First-principles data

* clean surface of HfO2 in the amorphous phase, Cl atom (in Cl3Hf; bonded to Hf, and to Hf of the surface) of reacted HfCl4 (split into Cl3Hf (on Hf and O) and Cl (on Hf)), coverage 0.84 per nm²: HSE06 ΔSCF on r2SCAN+rVV10 geometries (remark: not checked against measurements; one small patch, and a learned potential made the glass; other products may be lower) core-level Cl 2p3/2 binding-energy shift (relative to Cl bonded to Hf in gaseous HfCl4) -1.08 eV